Computed values

## the gas-phase dissociative ionization e⁻ + SiHBr3 → SiBr3 + H⁺ + 2 e⁻
CCSD(T)//ωB97X-D3(BJ) results
remark: not checked against measurements
reaction threshold energy from thermochemistry at 0 K: 17.37 eV

## gas-phase dissociative ionization e⁻ + BMe2(NH2) → BMe2 + NH2⁺ + 2 e⁻
B2GP-PLYP-D3(BJ)//ωB97X-D3(BJ) results
remark: not checked against measurements
reaction threshold energy from thermochemistry at 0 K: 16.84 eV